{"formula": "V2NbMoTe8", "sg": "Pmm2", "case": "hafnium incorporated on the vanadium sublattice (site 1 of 2), 1 in 4", "xc": "r2SCAN+rVV10", "mean density of states in a window of roughly ±0.4 eV centred on E_F [states/eV per atom]": 0.489, "electron spin polarization in an energy window around E_F [%]": 9.01, "net μ_spin per cell [μB]": 5.08, "highest spin moment of any atom [μB]": 1.499}
{"formula": "Cs2PbPdCl6", "sg": "Fm-3m", "case": "Cu substituting for Pd, 1 in 4", "xc": "r2SCAN", "remark": "doubtful", "mean density of states in a window of roughly ±0.4 eV centred on E_F [states/eV per atom]": 0.166, "electron spin polarization in an energy window around E_F [%]": -25.36, "highest spin moment of any atom [μB]": 1.152}
{"formula": "Sr2Ir3AgGa4", "sg": "P-4m2", "case": "neutral oxygen interstitial, 30-atom cell", "xc": "r2SCAN", "mean density of states in a window of roughly ±0.4 eV centred on E_F [states/eV per atom]": 0.414}
{"formula": "ullmannite-type PdSbSe", "case": "neutral carbon interstitial, 24-atom cell", "xc": "r2SCAN", "mean density of states in a window of roughly ±0.4 eV centred on E_F [states/eV per atom]": 0.424}
{"formula": "Hf2AsP", "sg": "R-3m", "case": "zirconium incorporated on the hafnium sublattice, 1 in 32", "xc": "SOGGA", "mean density of states in a window of roughly ±0.4 eV centred on E_F [states/eV per atom]": 0.389}
{"formula": "FeNiGa2", "sg": "P4/mmm", "case": "zinc incorporated on the gallium sublattice, 1 in 16", "xc": "HSEsol", "mean density of states in a window of roughly ±0.4 eV centred on E_F [states/eV per atom]": 0.181}
{"formula": "WAu", "sg": "Pm-3m", "xc": "WC", "mean density of states in a window of roughly ±0.4 eV centred on E_F [states/eV per atom]": 1.200}
{"formula": "Ti3VTe6", "sg": "R-3", "case": "neutral missing titanium atom (6-fold site), 30-atom cell", "xc": "PBEsol", "mean density of states in a window of roughly ±0.4 eV centred on E_F [states/eV per atom]": 0.713, "electron spin polarization in an energy window around E_F [%]": 18.76, "net μ_spin per cell [μB]": 4.702, "highest spin moment of any atom [μB]": 1.813}
{"formula": "Ti13Nb3", "sg": "Amm2", "case": "molybdenum incorporated on the titanium sublattice (site 1 of 7), 1 in 26", "xc": "vdW-DF2", "mean density of states in a window of roughly ±0.4 eV centred on E_F [states/eV per atom]": 1.522}
{"formula": "Zr2FeAl3", "sg": "P63/mmc", "case": "nickel incorporated on the aluminum sublattice, 1 in 18", "xc": "LDA", "remark": "not the ground state", "mean density of states in a window of roughly ±0.4 eV centred on E_F [states/eV per atom]": 0.902, "net μ_spin per cell [μB]": 0.004, "highest spin moment of any atom [μB]": 0.035}
{"formula": "Y2CuZnAs2O2", "sg": "P-4m2", "case": "neutral copper on the yttrium site, 32-atom cell", "xc": "r2SCAN-L", "mean density of states in a window of roughly ±0.4 eV centred on E_F [states/eV per atom]": 0.338}
{"formula": "CsCl-type PdAl", "case": "zirconium incorporated on the palladium sublattice, 1 in 16", "xc": "LDA+SOC", "mean density of states in a window of roughly ±0.4 eV centred on E_F [states/eV per atom]": 0.413}
{"formula": "Nb2RuIr9", "sg": "P4/mmm", "case": "neutral Nb vacancy, 48-atom cell", "xc": "SG4", "mean density of states in a window of roughly ±0.4 eV centred on E_F [states/eV per atom]": 0.741}
{"formula": "Nb4GaC2P", "sg": "P-6m2", "case": "neutral niobium self-interstitial, 32-atom cell", "xc": "HSE12", "mean density of states in a window of roughly ±0.4 eV centred on E_F [states/eV per atom]": 0.250}
{"formula": "Ni2GaS3", "sg": "Cc", "xc": "HISS", "mean density of states in a window of roughly ±0.4 eV centred on E_F [states/eV per atom]": 0.260}
{"formula": "TbAg2Si2", "sg": "I4/mmm", "case": "neutral missing terbium atom, 25-atom cell", "xc": "HSE06", "mean density of states in a window of roughly ±0.4 eV centred on E_F [states/eV per atom]": 0.215, "electron spin polarization in an energy window around E_F [%]": 0.41, "net μ_spin per cell [μB]": 24.15, "highest spin moment of any atom [μB]": 6.073}
{"formula": "NbCo2Cu", "sg": "Fm-3m", "case": "Au substituting for Cu, 1 in 8", "xc": "HSE06", "mean density of states in a window of roughly ±0.4 eV centred on E_F [states/eV per atom]": 0.251}
{"formula": "Y2BiO2", "sg": "I4/mmm", "case": "tantalum incorporated on the bismuth sublattice, 1 in 5", "xc": "r2SCAN+SOC", "mean density of states in a window of roughly ±0.4 eV centred on E_F [states/eV per atom]": 0.341}
{"formula": "Ta2N", "sg": "P-31m", "case": "vanadium incorporated on the tantalum sublattice, 1 in 18", "xc": "HSE06", "mean density of states in a window of roughly ±0.4 eV centred on E_F [states/eV per atom]": 0.287}
{"formula": "Ti2NbAl9", "sg": "C2/m", "case": "tin incorporated on the aluminum sublattice (site 2 of 5), 1 in 27", "xc": "rev-vdW-DF2", "mean density of states in a window of roughly ±0.4 eV centred on E_F [states/eV per atom]": 0.340}
{"formula": "Sc5Si3", "sg": "P63/mcm", "case": "zirconium incorporated on the scandium sublattice (8-fold site), 1 in 30", "xc": "vdW-DF-cx", "mean density of states in a window of roughly ±0.4 eV centred on E_F [states/eV per atom]": 0.712}
{"formula": "MgRuFeP2", "sg": "I-4m2", "case": "platinum incorporated on the ruthenium sublattice, 1 in 5", "xc": "r2SCAN", "mean density of states in a window of roughly ±0.4 eV centred on E_F [states/eV per atom]": 0.399}
{"formula": "Ti2CrZn", "sg": "P4/mmm", "case": "tantalum incorporated on the titanium sublattice, 1 in 16", "xc": "r2SCAN", "mean density of states in a window of roughly ±0.4 eV centred on E_F [states/eV per atom]": 0.941}
{"formula": "MgSnIn4Se8", "sg": "R3m", "case": "neutral magnesium on the indium site (4-fold site), 28-atom cell", "xc": "rev-vdW-DF2", "mean density of states in a window of roughly ±0.4 eV centred on E_F [states/eV per atom]": 0.198}